Simulation summary

| compound | space group | functional | remark | net spin moment [μB per atom] |
|---|---|---|---|---|
| Mn | Im-3m | r2SCAN | - | 0.00 |
| Sc2CoSi2 | C2/m | r2SCAN | the magnetic order is undecided | 0.09 |
| Ca2HfO4 | Pbam | r2SCAN | - | 0.00 |
| Cu5S4 | I-42m | r²SCAN+rVV10 | - | 0.00 |
| LiFeP | P4/nmm | rev-vdW-DF2 | - | 0.00 |
| Rb2Te3 | Pnma | HSE06 | - | 0.00 |
| TlLa4Se3 | I4/mmm | PBEsol | - | 0.00 |
| BaMnP2O7 | P21/c | r²SCAN+U | - | 0.00 |
| LiPtAl2 | Fm-3m | r2SCAN | - | 0.00 |
| Cr5Si | Cmmm | PBEsol | - | 0.00 |
| Ag2CdSiTe3Se | P1 | r²SCAN+rVV10 | - | 0.00 |
| Ca2IrO3 | Immm | r2SCAN | - | 0.09 |
| EuDyCuS3 | Pnma | r²SCAN+rVV10 | 4f moments left out; the magnetic order is undecided | 0.00 |
| Fe5Ge2B | I4/mcm | r2SCAN | the magnetic order is undecided | 1.39 |
| Rh3Te8 | R-3 | r2SCAN | - | 0.00 |
| LiCa4In3 | R32 | r2SCAN | - | 0.00 |
| Hf2CdC | Cmcm | r2SCAN | - | 0.00 |
| CuV(PO4)2 | P-1 | r²SCAN+U | - | 0.00 |
| Ba3Ti2O7 | Fmm2 | r2SCAN | - | 0.00 |
| Ta2Os5SiB2 | P4/mbm | r2SCAN | - | 0.00 |
| barium superoxide | C2/c | r²SCAN+rVV10 | - | 0.40 |
| FePt2 | I4/mmm | r2SCAN | - | 1.30 |
| GaAl4Sb5 | Imm2 | HSE06 | - | 0.00 |
| Er3Ni2Ga4 | C2/m | r2SCAN | 4f moments left out | 0.00 |
| Hf2PdSb3 | P-4m2 | PBEsol | - | 0.00 |
| AuGeTe | P213 | r2SCAN | - | 0.00 |
| Lu2UO6 | Immm | r2SCAN | - | 0.00 |
| ZnTi6N4 | P63/mmc | r2SCAN | the magnetic order is undecided | 0.05 |
| BaSrY4O8 | Pmc21 | HSE06 | - | 0.00 |
| KSi2O3N | P6322 | r2SCAN | - | 0.00 |
| La2Si3 | Imm2 | r²SCAN+rVV10 | - | 0.00 |
| Ca4MnTe5 | I-4 | r²SCAN+rVV10 | the magnetic order is undecided | 0.50 |